Calculated properties

Bi2F12Mg (P-1), holes; r2SCAN + SOC (remark: The holes are so heavy that they may hop rather than move in bands, which the calculation assumes); Seebeck coefficient at 900 K (doping 1e+18 per cm³) 909 μV/K; Seebeck coefficient at 900 K (doping 1e+19 per cm³) 710 μV/K; Seebeck coefficient at 900 K (doping 1e+20 per cm³) 512 μV/K; Seebeck coefficient at 900 K (doping 1e+21 per cm³) 315 μV/K
Ba4Ti3O10 (I4/mmm), electrons; r2SCAN + SOC; Seebeck coefficient at 900 K (doping 1e+18 per cm³) -648 μV/K; Seebeck coefficient at 900 K (doping 1e+19 per cm³) -450 μV/K; Seebeck coefficient at 900 K (doping 1e+20 per cm³) -254 μV/K; Seebeck coefficient at 900 K (doping 1e+21 per cm³) -96 μV/K